Simulation summary

Formula	Space group	Functional	Mean energy for a set of vacant lattice sites [eV]
tetragonal Al4MgSc5	P4/mmm	r2SCAN	1.13